Computed values

[r2SCAN] ZnSi2PN5 in Cmc21: mass density = 3.93 g/cm³, decomposition energy (negative if stable) = 113 meV per atom, cohesive energy (E_coh) = 5.06 eV atom⁻¹
[r2SCAN] cesium sodium arsenide (CsNa2As4) in P4/mmm: mass density = 4.56 g/cm³, decomposition energy (negative if stable) = 278 meV per atom, cohesive energy (E_coh) = 2.29 eV atom⁻¹, DOS at the Fermi level = 0.29 per eV per atom
[r2SCAN] hafnium titanium oxide (HfTiO4) in Pbcn: mass density = 7.02 g/cm³, cohesive energy (E_coh) = 7.27 eV atom⁻¹
[r2SCAN] TiFeRhAl in P4/nmm: mass density = 7.51 g/cm³, decomposition energy (negative if stable) = -50 meV per atom, cohesive energy (E_coh) = 5.36 eV atom⁻¹, DOS at the Fermi level = 0.02 per eV per atom
[r2SCAN] NaCl-type SnAs: mass density = 6.77 g/cm³, cohesive energy (E_coh) = 3.11 eV atom⁻¹, DOS at the Fermi level = 0.307 per eV per atom
[r2SCAN] uranium niobium oxide (UNbO5) in Pbcm: mass density = 6.90 g/cm³, decomposition energy (negative if stable) = -12 meV per atom, cohesive energy (E_coh) = 6.95 eV atom⁻¹
[r2SCAN] Ti2GeO6 in P42/mnm: mass density = 4.84 g/cm³, decomposition energy (negative if stable) = 33 meV per atom, cohesive energy (E_coh) = 6.14 eV atom⁻¹
[r2SCAN] lanthanum beryllium oxide (La2BeO4) in Pnma: mass density = 5.45 g/cm³, decomposition energy (negative if stable) = 20 meV per atom, cohesive energy (E_coh) = 6.75 eV atom⁻¹
[r2SCAN] intermetallic La8NiRh5 in I-4: mass density = 7.73 g/cm³, decomposition energy (negative if stable) = 1 meV per atom, cohesive energy (E_coh) = 5.18 eV atom⁻¹, DOS at the Fermi level = 0.62 per eV per atom
[r2SCAN] montroydite (HgO) in Pnma: mass density = 10.74 g/cm³, cohesive energy (E_coh) = 2.05 eV atom⁻¹ [experimental value: density 11.23 g/cm³ (montroydite, specific gravity), cohesive energy 401.32 kJ/mol (298 K)]
[r2SCAN] tungsten iron boride (W4FeB4) in Immm: mass density = 14.65 g/cm³, decomposition energy (negative if stable) = 39 meV per atom, cohesive energy (E_coh) = 7.15 eV atom⁻¹, DOS at the Fermi level = 0.30 per eV per atom
[r2SCAN] Cu2CoAlO4 in P-3m1: mass density = 5.85 g/cm³, decomposition energy (negative if stable) = -1 meV per atom, cohesive energy (E_coh) = 5.12 eV atom⁻¹
[r2SCAN] Pd2I3Br in P-4: mass density = 5.72 g/cm³, decomposition energy (negative if stable) = 30 meV per atom, cohesive energy (E_coh) = 2.52 eV atom⁻¹
[r2SCAN] Pd3Ga2O9 in C2/m: mass density = 5.25 g/cm³, decomposition energy (negative if stable) = 21 meV per atom, cohesive energy (E_coh) = 4.12 eV atom⁻¹
[HSE06+D3] BaGeSb2 in I-42d: mass density = 5.87 g/cm³, decomposition energy (negative if stable) = 173 meV per atom
[r2SCAN] strontium calcium silicide (SrCa3Si4) in Pmm2: mass density = 2.69 g/cm³, decomposition energy (negative if stable) = 10 meV per atom, cohesive energy (E_coh) = 3.93 eV atom⁻¹, DOS at the Fermi level = 0.35 per eV per atom
[r2SCAN] BiB3O6 in Pna21: mass density = 6.22 g/cm³, decomposition energy (negative if stable) = 14 meV per atom, cohesive energy (E_coh) = 6.08 eV atom⁻¹ [experimental value: BiB3O6 (α, C2): density 5.033 g/cm³ (single crystal)]
[r2SCAN] ErLuO2(O2) in Cm: mass density = 9.18 g/cm³, decomposition energy (negative if stable) = 15 meV per atom
[r2SCAN] scandium oxide (Sc2O3) in Amm2: mass density = 3.33 g/cm³, decomposition energy (negative if stable) = 125 meV per atom, cohesive energy (E_coh) = 7.04 eV atom⁻¹ [experimental value: Sc2O3 (D5_3, Ia-3): density 3.89 g/cm³; Sc2O3 (Ia-3): cohesive energy 7.07 eV per atom (heats of formation)]
[r2SCAN+rVV10] MoB2Te4 in P-6m2: mass density = 6.52 g/cm³, decomposition energy (negative if stable) = 158 meV per atom, cohesive energy (E_coh) = 4.13 eV atom⁻¹
[r2SCAN] lanthanum nickel silicide (LaNiSi) in I41md: mass density = 6.11 g/cm³, decomposition energy (negative if stable) = 26 meV per atom, cohesive energy (E_coh) = 5.15 eV atom⁻¹, DOS at the Fermi level = 0.80 per eV per atom
[r2SCAN] Bi5Ge2O12 in C2/m: mass density = 8.68 g/cm³, decomposition energy (negative if stable) = 87 meV per atom, cohesive energy (E_coh) = 4.19 eV atom⁻¹, DOS at the Fermi level = 0.12 per eV per atom
[r2SCAN+rVV10] intermetallic NaBaCdBi in F-43m: mass density = 6.01 g/cm³, decomposition energy (negative if stable) = 159 meV per atom, cohesive energy (E_coh) = 2.39 eV atom⁻¹
[r2SCAN] Mg2Cu3Zn in P4332: mass density = 5.86 g/cm³, decomposition energy (negative if stable) = -5 meV per atom, cohesive energy (E_coh) = 2.94 eV atom⁻¹, DOS at the Fermi level = 0.45 per eV per atom